Simulation summary

Task: estimate the HSE12s+SOC result for Mg₃Ir₂RhSi₃ [P-62m, No. 189].
Answer: density of states within about 0.2 eV of the Fermi level 0.332 states/eV per atom

Q: What does BEEF-vdW give for MgRhCuGa [F-43m, No. 216]?
A: The density of states within about 0.2 eV of the Fermi level is 0.437 states/eV per atom, the mean Fermi velocity is 7.365 10⁵ m/s, the Drude plasma energy (mean over directions) is 7.109 eV and the resistivity times mean free path, ρλ (mean over directions) is 7.994 10⁻¹⁶ Ω m².

Q: What does PBEsol give for Zn₂InAl₂ [I4/mmm, No. 139]?
A: The density of states within about 0.2 eV of the Fermi level is 0.264 states/eV per atom, the Drude plasma energy (mean over directions) is 8.090 eV, the Drude plasma energy (in the basal plane) is 9.070 eV, the Drude plasma energy (along c) is 5.638 eV, the resistivity times mean free path, ρλ (mean over directions) is 10.33 10⁻¹⁶ Ω m² and the resistivity times mean free path, ρλ (in the basal plane) is 8.342 10⁻¹⁶ Ω m².

Task: estimate the rSCAN result for CaAg₂Si₂ [I4/mmm, No. 139].
Answer: density of states within about 0.2 eV of the Fermi level 0.267 states/eV per atom

Q: What does optB86b-vdW give for SrPdAg₄ [P-6m2, No. 187]?
A: The density of states within about 0.2 eV of the Fermi level is 0.287 states/eV per atom.

Task: estimate the r2SCAN result for ZrZnSn₂ [P4/mmm, No. 123].
Answer: density of states within about 0.2 eV of the Fermi level 0.497 states/eV per atom and mean Fermi velocity 7.239 10⁵ m/s

Q: What does MS2 give for NbIr [P4/mmm]?
A: The density of states within about 0.2 eV of the Fermi level is 0.781 states/eV per atom and the mean Fermi velocity is 6.332 10⁵ m/s.

Q: What does PBEsol give for NiB [Cmcm, No. 63] (+2.25% shear, axes [100] and [010])?
A: The density of states within about 0.2 eV of the Fermi level is 0.286 states/eV per atom, the mean Fermi velocity is 4.541 10⁵ m/s, the energy relative to the unstrained cell is 1.721 meV/atom and the shear stress is 3.135 GPa.

Q: What does r2SCAN give for Ir₂PtNi [I-4m2, No. 119] (same cell size and shape as Ir₂CoNi)?
A: The density of states within about 0.2 eV of the Fermi level is 0.875 states/eV per atom, the mean Fermi velocity is 4.223 10⁵ m/s, the spin polarisation near the Fermi level is 2.23 % and the largest spin moment on one atom is 0.316 μB.

Q: What does LDA give for BaCuP [P6₃/mmc, No. 194]?
A: The density of states within about 0.2 eV of the Fermi level is 0.216 states/eV per atom.

Task: estimate the r2SCAN result for V₂NiSi₂ [Immm, No. 71].
Answer: density of states within about 0.2 eV of the Fermi level 0.450 states/eV per atom

Q: What does rMS-RPBEl give for Yb₆LuScO₂ [Fm-3m, No. 225]?
A: The density of states within about 0.2 eV of the Fermi level is 0.825 states/eV per atom.

Task: estimate the HSE06 result for Ti2VAg [P42/mmc].
Answer: density of states within about 0.2 eV of the Fermi level 0.630 states/eV per atom

Q: What does LDA give for SrIrNiZn [R3m, No. 160]?
A: The density of states within about 0.2 eV of the Fermi level is 0.566 states/eV per atom and the mean Fermi velocity is 3.568 10⁵ m/s.

Task: estimate the MGGAC result for HfCuSi2 [P4/nmm] (+1.2% biaxial strain in the (001) plane).
Answer: density of states within about 0.2 eV of the Fermi level 0.392 states/eV per atom

Task: estimate the r2SCAN result for Ca₂Zn₂SiAs [P-6m2, No. 187].
Answer: density of states within about 0.2 eV of the Fermi level 0.480 states/eV per atom, shear modulus (Hill average) 35.35 GPa, Young's modulus (Hill average) 87.80 GPa, elastic constant C11 138.5 GPa, elastic constant C12 45.63 GPa and elastic constant C13 27.04 GPa

Q: What does HSE12 give for NbCoRuSi₂ [I-4m2, No. 119] (remark: doubtful: the cells may be in different spin or electronic states, so their differences needn't come from the stated change)?
A: The density of states within about 0.2 eV of the Fermi level is 0.348 states/eV per atom.

Q: What does LDA give for TaO [P4/nmm]?
A: The density of states within about 0.2 eV of the Fermi level is 0.636 states/eV per atom and the mean Fermi velocity is 3.832 10⁵ m/s.

Q: What does HSEsol+SOC give for Ti4GaSi [I422]?
A: The density of states within about 0.2 eV of the Fermi level is 0.461 states/eV per atom.

Q: What does N12 give for Ba₂N₂Br [C2/c, No. 15] (under uniaxial strain of -0.8% in the [100] direction)?
A: The density of states within about 0.2 eV of the Fermi level is 0.485 states/eV per atom.

Task: estimate the SCAN+rVV10 result for Zr2Co [I4/mcm].
Answer: density of states within about 0.2 eV of the Fermi level 1.071 states/eV per atom

Q: What does HSE06 give for Ba₂Zn₄AlGaGe₂ [Amm2, No. 38] (same cell size and shape as Ba₂Zn₄AlGaSn₂)?
A: The density of states within about 0.2 eV of the Fermi level is 0.294 states/eV per atom.

Q: What does HSE06 give for Mn₂InGa [P4/mmm, No. 123]?
A: The density of states within about 0.2 eV of the Fermi level is 0.308 states/eV per atom, the spin polarisation near the Fermi level is -5.60 % and the largest spin moment on one atom is 4.362 μB.

Task: estimate the mTASK result for HfSn2Se5Te [Cm].
Answer: density of states within about 0.2 eV of the Fermi level 0.158 states/eV per atom

Task: estimate the optB86b-vdW result for MnIn [P6/mmm] (-1% uniaxial strain along [11-20]).
Answer: density of states within about 0.2 eV of the Fermi level 1.202 states/eV per atom, spin polarisation near the Fermi level -57.66 % and largest spin moment on one atom 3.083 μB

Task: estimate the PBEsol result for Ru₂Pt [P6₃/mmc, No. 194].
Answer: density of states within about 0.2 eV of the Fermi level 1.144 states/eV per atom, Drude plasma energy (mean over directions) 7.142 eV, Drude plasma energy (in the basal plane) 7.452 eV, Drude plasma energy (along c) 6.475 eV, resistivity times mean free path, ρλ (mean over directions) 5.078 10⁻¹⁶ Ω m² and resistivity times mean free path, ρλ (in the basal plane) 4.907 10⁻¹⁶ Ω m²

Q: What does OFR2 give for RuCu4Al3 [P3m1]?
A: The density of states within about 0.2 eV of the Fermi level is 0.458 states/eV per atom.

Task: estimate the optB86b-vdW result for LaYCu2Ga2 [P-3m1].
Answer: density of states within about 0.2 eV of the Fermi level 0.855 states/eV per atom

Q: What does HSE06 give for rocksalt VC (+1.12% shear, axes [110] and [001])?
A: The density of states within about 0.2 eV of the Fermi level is 0.409 states/eV per atom, the mean Fermi velocity is 6.358 10⁵ m/s, the energy relative to the unstrained cell is 0.597 meV/atom and the shear stress is 2.090 GPa.

Task: estimate the PBEsol result for Fe₂Pd₄CuPt [Cmmm, No. 65] (16 GPa).
Answer: density of states within about 0.2 eV of the Fermi level 0.677 states/eV per atom, spin polarisation near the Fermi level -33.06 % and largest spin moment on one atom 3.144 μB

Task: estimate the WC result for ZrNbSn [I4/mmm, No. 139] (biaxially strained by +3% in the (110) plane).
Answer: density of states within about 0.2 eV of the Fermi level 0.623 states/eV per atom

Task: estimate the HSEsol result for TlPd₅As [P4/mmm, No. 123].
Answer: density of states within about 0.2 eV of the Fermi level 0.125 states/eV per atom